First-principles data

Calculations on Ag5Fe3In2S10 (space group Pmm2) with r2SCAN yield a largest local moment of 3.47 μB, a magnetisation μ0M of 0.00 T and an energy by which FM order is favored over the best competing order of -349 meV per magnetic atom.